Computed values

DFT-PBEsol run on HfLi₂Na₆O₆ (P1) finished: E_form = -1.91 eV atom⁻¹
BLYP run on Ta₂O₅ (tantalum(V) oxide) (Cmmm), (0 1 0)-oriented surface, 6.5 Å thick film finished: electron affinity = 3.28 eV [lab value: Ta2O5 (phase not stated): electron affinity = 3.3 eV]
r2SCAN+D3(BJ) run on Ta2PdSe6 (C2/m), sheet, 2 layers finished: work function φ = 5.16 eV
DFT-PBEsol run on SnGe₃Si₈ (P3m1), P_Si defect (site 5 of 8), 1-in-24 replacement finished: substitution energy E_sub = 0.27 eV
SCAN run on CsCl-type LaZn (Pm-3m) finished: calculated electronic band gap = 0.00 eV [lab value: band gap = 0 eV (B2, a metal, no gap)]
SCAN run on TiZr₂Si₃O₁₂ (P2) (remark: doubtful: it includes the strain energy of another functional's geometry) finished: enthalpy of mixing ΔH_mix from the P2 end members TiSiO₄ and ZrSiO₄ = -13.43 meV per atom
DFT-PBE run on Hf3ZrSe7Te, sheet finished: ionisation energy = 5.25 eV
DFT-PBEsol run on TaNbP2 (Pc) finished: shortest nearest-neighbor distance = 2.510 Å
HSE06@PBE run on Zn2SSe (R3m) finished: calculated electronic band gap = 2.37 eV
rVV10 run on ordered Sn₀.₅Ge₀.₅Sb₂Se₄ (C2/m) finished: average layer-to-layer distance = 12.99 Å
DFT-PBEsol run on cubic ruthenium ditelluride, V_Te⁰ defect, in the tellurium-rich limit, using a cell of 24 atoms finished: ΔE_f = 4.05 eV
DFT-PBEsol run on Mo₃V (Cmmm) finished: v_t (polycrystal) = 3.391 km/s, θ_D from the mean sound velocity = 460.6 K
DFT (LDA) run on Al₃Ga₂InAs₆ (Pm), V_As⁰ defect (site 5 of 6), periodic cell with 24 atoms finished: calculated highest occupied to lowest unoccupied eigenvalue gap = 0.000 eV
DFT-r2SCAN run on CuNi (P6̄m2), (112̄0)-oriented surface, 4.9 Å thick film finished: total magnetic moment per atom = 0.31 μB per atom
DFT (LDA) run on ordered Mg₀.₂₅Cd₀.₅Zn₀.₂₅S (P3m1), Mn_Zn defect, 1-in-4 replacement finished: net μ_spin per cell = 4.993 μB, largest atomic spin magnetic moment = 4.186 μB
DFT (LDA) run on ordered MgAl₀.₅In₀.₅ (P2/m) finished: D(E) averaged from about 0.4 eV below to about 0.4 eV above E_F = 0.389 states/eV per atom